O19 Os6 Pb4 (I23) was studied in r²SCAN, where its logarithmic volume derivative of the magnetic moment equals 2.18 and its B equals 134 GPa.
In2 Pd1 Sc6 (P6̄2m) was studied in r²SCAN, where its logarithmic volume derivative of the magnetic moment equals -0.27 and its B equals 72.7 GPa.
Within r²SCAN, Ca5Ag2Bi (I4/mcm) is found to have a logarithmic volume derivative of the magnetic moment of -0.64 and a B of 32.0 GPa.
Within r²SCAN, CrFe2Ni (I4/mmm) is found to have a logarithmic volume derivative of the magnetic moment of 1.00 and a B of 155 GPa.